NbTiGe₂As₂ (space group P4mm); HSEsol; density of states within about 0.4 eV of the Fermi level 0.228 states/eV per atom
HgNiYGe₂ (space group I4̄m2), +0.75% biaxial strain in the (001) plane; HISS; lowest optical phonon at the zone centre (negative if imaginary) 34.14 cm⁻¹
Pd2Ni3Sn2 (space group R-3m); MACE-MPA-0 (machine-learned potential); lowest optical phonon at the zone centre (negative if imaginary) 62.45 cm⁻¹
ordered Sn₀.₂₅Ge₀.₁₂₅Si₀.₆₂₅ (space group P3m1), -1.6% biaxial strain in the (0001) plane; GGA-PBEsol (remark: doubtful: the average over energy may be far from the value at the Fermi level itself, and can even change the other way); density of states within about 0.2 eV of the Fermi level 0.116 states/eV per atom
In₂AuAgZr₈ (space group C2/m); GGA-PBEsol; volume 20.8 Å³/atom
In₂RbClBr₂ (space group I4/mmm), on the lattice of KIn2ClBr2; evGW@r²SCAN; computed smallest direct gap 2.967 eV
Ti₃S₄Se₂ (space group Cm); r²SCAN+rVV10; mean distance from the Ti site to its 6 nearest neighbours 2.463 Å
Mg₂Ca₂Sr₂AsP₃ (space group Cm); r²SCAN; hole mass (harmonic mean over directions) 0.446 m_e; highest zone-centre vibration of the computed cell 343.8 cm⁻¹; energy of mixing from SrCaMgP2 and SrCaMgAs2 in the Cmc21 structure 2.001 meV/atom
CdCu₂GeS₂Se₂ (space group Fmm2), -3.6% biaxial strain in the (001) plane, other dimensions held; r²SCAN; computed band gap 0.74 eV
Zn₂Mg₂SeTe₃ (space group Cm); PET-MAD-S 1.6 (machine-learned potential); formation energy -0.89 eV/atom
ZnCd₂SeTe₂ (space group P3m1); HSE12; computed smallest direct gap 1.601 eV
VAu₃Se₄ (space group P4̄3m), +0.75% biaxial strain in the (110) plane; HSE; lowest optical phonon at the zone centre (negative if imaginary) 29.17 cm⁻¹